Simulation summary

Within r²SCAN, Hf₇ZrC₈ (C2/m) (at a pressure of 10 GPa) is found to have a density of states within about 0.4 eV of the Fermi level of 0.119 states/eV per atom.
Within LDA, Nb₇WCN₅ (Amm2) is found to have a density of states within about 0.4 eV of the Fermi level of 0.420 states/eV per atom.
Nb₄MnC₂S₄ (P2/m) was studied in GGA-PBEsol, where its density of states within about 0.4 eV of the Fermi level equals 0.448 states/eV per atom, its spin polarisation near the Fermi level equals -12.19 % and its largest spin moment on one atom equals 1.566 μB.
Al₄ZrC₄ (P3̄m1) (uniaxial strain ∥ [11̄00]: -3%) was studied in GGA-PBE, where its density of states within about 0.4 eV of the Fermi level equals 0.117 states/eV per atom, its energy relative to the unstrained cell equals 10.46 meV/atom and its uniaxial stress, positive in tension equals -9.301 GPa.